DFT results

[LAK on r2SCAN geometries] amorphous GaZnO_x (Ga/Zn = 1/1), Ga atom (bonded to 4 O; 3.66 Å from the defect) at interstitial H (charge +1; as a hydroxyl; nearest metals Zn at 2.3 Å, Ga at 2.3 Å, Zn at 2.4 Å, Ga at 2.6 Å and Ga at 2.6 Å) (remark: such values missed their lab check; a learned potential made the glass): ⁷¹Ga C_Q = -8.8 MHz
[DFT (r2SCAN)] a Ga vacancy near the interface of HfO2 on GaN(0001), 3.5 Å into the GaN from interface 1, the Ga face, (0001), of GaN against HfO2, at a site bonded to 4 N, Fermi level at the VBM of GaN, against α-Ga (remark: one site in one model; a lower electronic state wasn't relaxed; includes a wider rearrangement of the stack; not checked against measurements): E_form(q = +1) = 6.28 eV
[DFT (r2SCAN)] amorphous Ga-Zn oxide (Ga:Zn = 1:5), O atom (bonded to 4 Zn at 1.93 to 2.02 Å), defect-free, quenched sample 5 (remark: such values missed their lab check; a learned potential made the glass): ¹⁷O C_Q = 1.91 MHz, quadrupolar asymmetry parameter ηQ = 0.85
[r2SCAN on r2SCAN+rVV10 geometries] α-Al2O3(0001) after hydroxylation, with 5.1 OH/nm² in terminal and 5.1 OH/nm² in bridging positions, surface O atom (bonded to 3 Al; 2.4 Å below the adsorbate-free surface's top heavy atom) beside reacted aniline (turned into C6H8N (with H from the slab, with no bond to the surface)), coverage 0.73 per nm² (remark: other products may be lower): ground-state QTAIM charge of O = -1.66 e, Bader charge on O in the core-hole state, including the charge of the hole = -0.93 e
[DFT-PBEsol] Hf0.5Zr0.5O2:Ti (Pca2₁, Ti on 12.5% of cation sites), (111) film at +2% biaxial strain, one quasi-random Hf14Zr14Ti4O64 cell, single domain, axis 1 the long one and 3 along the polarization as counted from fluorite (remark: not checked against measurements): stiffness coefficient C44 = 73 GPa, stiffness coefficient C55 = 25 GPa, stiffness coefficient C66 = 91 GPa
[r2SCAN+rVV10//rev-vdW-DF2] the reaction CH3NHCH2CH2N(CH3)CH3* → CH3N(CH3)CH2CH2NCH3* + H* on Al-terminated NiAl(100) (remark: the same calculation in rev-vdW-DF2 missed its lab check): reaction barrier measured from the adsorbed reactant = 0.80 eV, transition-state energy referenced to the vapor-phase reactant = -1.43 eV
[hybrid DFT (HSE06)] diamond cubic Si, Cu interstitial defect, charge 0, spin 1/2, about Td symmetry, nucleus: Si with 4 Si at 2.36 Å, 7.09 Å from the atom with the most spin, mean of 12 alike (remark: probably depends on the cell's size): Voronoi spin population of the atom = 0.004 electrons
[DFT (r2SCAN)] rutile TiO2, Fe substituting for Ti, net spin 5 μB at charge -1 and 4 μB at charge -2 (remark: depends on the cell's size; the host also self-traps holes; from an extrapolated curve; such barriers missed their lab check, and real ones can be far lower): Marcus barrier for hole capture in charge state -2 = 0.93 eV